DFT results

Compound  Case  Method  Remark  Result
bare Ag(111) surface  O atom (in ClMoO2; bonded to Mo, and to Ag of the surface) of the adsorbed product of the step MoO2Cl2 → MoO2Cl* + Cl*, coverage 0.87 per nm²  r2SCAN+rVV10  the product may have lower forms  bond length O-Mo 1.71 Å; bond length O-Ag (to the surface) 2.48 Å; height above the adsorbate-free surface's top heavy atom 2.5 Å
hydroxylated cubic bixbyite Y₂O₃(111) (3.1 bridging OH/nm²)  O atom (in ClMoO2; bonded to Mo) of reacted MoO2Cl2 (split into ClMoO2 (on O and Y) and Cl (on Y)), coverage 0.52 per nm²  r2SCAN+rVV10  other products may be lower  bond length O-Mo 1.69 Å; height above the adsorbate-free surface's top heavy atom 1.8 Å